Within HSEsol, Cs16Ag7Bi8GaBr48 (R-3) is found to have a calculated bandgap energy of 1.72 eV.
Within DD-r²SCANH with spin-orbit coupling, Tl2Ge5S6 (P2_1/c, no. 14) is found to have a calculated bandgap energy of 1.16 eV.
Within HSE06, KGd3O2NI3 (Fmmm, no. 69) is found to have a calculated bandgap energy of 3.14 eV.
Within HSE06 with spin-orbit coupling, BaAg2SiSe4 (Ama2) is found to have a calculated bandgap energy of 2.29 eV. Experimentally, BaAg2SiSe4 (tetragonal, I-42m) has a band gap of 1.83 eV.
Within HSE06, Cu2MgGeO4 (P2/m, no. 10) is found to have a calculated bandgap energy of 2.46 eV.
Ag2Nb2MoO8F2 (Aem2, no. 39) was studied in HSE06, where its calculated bandgap energy equals 2.62 eV.
Within DD-r²SCANH with spin-orbit coupling, tellurium(VI) fluoride (TeF6) (R-3, no. 148) is found to have a calculated bandgap energy of 11.59 eV.
Within HSE06, the calcium neodymium gallium oxide CaNdGa3O7 (P2_1, no. 4) (remark: 4f levels left out) is found to have a calculated bandgap energy of 4.94 eV.
Within DD-RSH-CAM, B6O3N4 (P-62m, no. 189) is found to have a calculated bandgap energy of 7.73 eV.
Within HSE06, the calcium protactinium hafnium oxide CaPa2HfO8 (P-42m, no. 111) is found to have a calculated bandgap energy of 4.63 eV.
Within r²SCAN+U+rVV10, the iron oxide Fe15O16 (P-1, no. 2) is found to have a calculated bandgap energy of 0.30 eV.
Within HSE06, LaY35UMo5O72 (P1) is found to have a calculated bandgap energy of 3.22 eV.